Calculations on the etch step (*O)2SiF2 + ClF3(g) → (*O)SiF3 + *OClF2 (ClF3 breaking the Si-O back bond) on amorphous SiO2 with 4.1 F per nm² (at the Si that starts bonded to F at 1.56, F at 1.58, O at 1.60 and O at 1.61 Å, whose 1.61 Å bond breaks, 1.45 nm² cell) with HSE06-D3(BJ)//r²SCAN+rVV10 with a CCSD(T) cluster correction (remark: not checked against measurements; one patch of a glass that a learned potential made; one site of one small amorphous model; the surface is metastable, as it has a lower form) yield an adsorption energy before reaction (negative if bound) of -0.38 eV and a reaction energy (from the separated reactants to the product) of -0.18 eV.